| Compound | Case | Theory | Remark | Result |
|---|---|---|---|---|
| a-SiO$_2$ with a surface OH coverage of 4.1 per nm² | reaction C6H4N3* + H2O → benzotriazole + OH* at a full inhibitor layer of benzotriazole (bound by benzotriazole + OH* → C6H4N3* + H2O; 2.1 per nm²), 1.45 nm² cell | HSE06-D3(BJ)//r2SCAN+rVV10 | r2SCAN+rVV10 missed its lab check on layers' densities and losses; a higher saddle may lie on the way; one patch of a glass that a learned potential made; the slab has a lower form | energy barrier with respect to the adsorbed state 0.70 eV; E$_{TS}$ relative to the separated reactants 0.07 eV |
| H-covered Si(001)-2×1 | reaction SiHCl(g) + H* → SiH2Cl* (insertion in a surface bond) at a surface Si atom, 2.36 nm² cell | RPBE//r2SCAN+rVV10 | not checked against measurements | activation energy with respect to the adsorbed reactant 0.00 eV; E$_{TS}$ relative to separated reactants -0.11 eV; ΔE‡_rev 1.75 eV |